Computed values

crystal & symmetry & case & functional & cubic-to-harmonic force ratio in percent at classical thermal displacements & four-phonon share of heat-carrying phonon scattering in per cent & tunnelling contribution as a percentage of thermal conductivity \\
\hline
cubic Ag$_3$TaTe$_4$ & P$\bar{4}$3m & temperature: 600 K & r2SCAN+rVV10 & 29 & 44 & 8 \\
monoclinic Ca$_2$LuRuO$_6$ & P2$_1$/c & temperature: 600 K & r²SCAN & 22 & 17 & 28 \\
6H-RbMgH$_3$ & - & temperature: 300 K & r²SCAN & 20 & 7 & 4 \\
orthorhombic BaYAgS$_3$ & Cmcm & temperature: 300 K & r²SCAN & 21 & 13 & 6 \\
Ba5Zn2(BO3)4F2 & C2/c & at 300 K & r²SCAN & 16 & 18 & 35 \\
tetragonal BaAl$_2$S$_4$ & P4/nbm & temperature: 300 K & r2SCAN+rVV10 & 16 & 9 & 2 \\
YZnAsO & P4/nmm & at 600 K & r²SCAN & 25 & 14 & 8 \\
monoclinic InGa$_2$N$_3$ & Cc & temperature: 300 K & r²SCAN & 15 & 4 & 0.00 \\
orthorhombic LuFeO$_3$ & - & temperature: 300 K & r2SCAN+U & 14 & 14 & 10 \\
orthorhombic MnTe$_2$O$_5$ & Pbcn & temperature: 300 K & r2SCAN+U & 17 & 10 & 21 \\
triclinic Sr$_2$MnN$_3$ & P$\bar{1}$ & temperature: 600 K & r²SCAN & 22 & 12 & 18 \\
rhombohedral ZnCo$_3$O$_7$ & R$\bar{3}$ & temperature: 600 K & r2SCAN+U & 19 & 9 & 8 \\
trirutile V$_2$WO$_6$ & - & temperature: 300 K & r2SCAN+U & 16 & 5 & 6 \\
orthorhombic SrCuO$_2$ & - & temperature: 300 K & r²SCAN & 18 & 5 & 3 \\
monoclinic Zn$_2$Si$_2$As$_3$P & C2 & temperature: 600 K & r²SCAN & 23 & 14 & 1 \\
orthorhombic CuBSe$_2$ & Pna2$_1$ & temperature: 600 K & r²SCAN & 23 & 11 & 8 \\
Cs2SnAs2O6 & P-3m1 & at 600 K & r²SCAN & 24 & 18 & 21 \\
tetragonal YAgCr$_2$O$_8$ & I$\bar{4}$ & temperature: 600 K & r²SCAN & 20 & 20 & 39 \\
monoclinic Co$_2$P$_2$O$_7$ & P2$_1$/c & temperature: 300 K & r2SCAN+U & 13 & 21 & 31 \\
orthorhombic Ga$_2$GeO$_4$F$_2$ & Pnma & temperature: 300 K & r²SCAN & 14 & 4 & 4 \\
rhombohedral Ba$_4$CaMn$_2$MoO$_{12}$ & R3m & temperature: 300 K & r2SCAN+U & 16 & 20 & 33 \\
rhombohedral VSb$_3$Se$_8$ & R$\bar{3}$m & temperature: 600 K & r2SCAN+rVV10 & 25 & 10 & 5 \\
TiSnS3 & Pnma & at 300 K & r2SCAN+rVV10 & 19 & 16 & 17 \\
CuGeAsS & R3m & at 300 K & r²SCAN & 18 & 14 & 1 \\